[MS2] TiNbSi4 [No. 12], biaxially strained by +3% in the (001) plane: density of states within about 0.4 eV of the Fermi level = 0.427 states/eV per atom
[DFT (r2SCAN)] Lu2Co3NiSi4 [No. 72], ordered Ibam structure with 50% unlike-atom pairs: density of states within about 0.4 eV of the Fermi level = 0.576 states/eV per atom, energy relative to the C222 order = 1.497 meV/atom